Calculated properties

Calculations on In3NSb2 in P3m1 with PET-OMat-S (machine-learned potential) yield an energy of formation of 0.24 eV/atom.
With PW91, we obtain for 2H-silicon carbide in P63mc (wurtzite input cell) (remark: doubtful: it includes the strain energy of another functional's geometry) an energy of formation of -0.28 eV/atom. Experimentally, SiC (cubic, beta, F-43m) has a formation enthalpy of -65.3 kJ/mol, or -0.338 eV/atom (298.15 K).